Calculated properties

## DyEu2Fe6Sn5 (Immm)
PBE+U results
volume: 20 Å³ per atom

## ordered PbZr0.5Ti0.5O3 (#25)
r2SCAN+rVV10 results
remark: doubtful
mean electron mass: 1.12 electron masses

## Co4Cu3 intermetallic (#139), at the lattice parameters of Co4Pt3
DFT-LDA results
density of states within about 0.2 eV of the Fermi level: 1.124 states/eV per atom
spin polarisation near the Fermi level: -67.12 %
largest spin moment on one atom: 1.625 μB

## lead hafnium tin oxide Pb2HfSnO6 (#123)
G0W0+BSE results
median energy of the optical transitions: 5.814 eV

## In6AsP5 (#157), shear strain of +3% between the [11-20] and [1-100] directions
PET-MAD-S 1.6 (machine-learned potential) results
energy relative to the unstrained cell: 1.978 meV/atom
shear stress: 0.853 GPa

## cubic antiperovskite SnBa3O, -3% (001) biaxial strain
r2SCANh+SOC results
energy relative to the unstrained cell: 18.42 meV/atom
mean in-plane stress, positive in tension: -3.088 GPa

## Cr3FeCo4 intermetallic (#139)
PET-OMat-S (machine-learned potential) results
energy of formation: 0.0 eV per atom

## NaFeAs2O6 (R3)
HSE results
remark: not the ground state
net moment: 0.5 μB per atom